DFT results

At the r²SCAN+rVV10 level, CdIn2GeP4 (110) (space group Pmn21) shows a surface formation energy of 0.72 J/m^2.
At the DFT-r2SCAN level, Pb2HfSnO6 (01-12) (space group R3) (remark: may be polar) shows a surface formation energy of 1.01 J/m^2.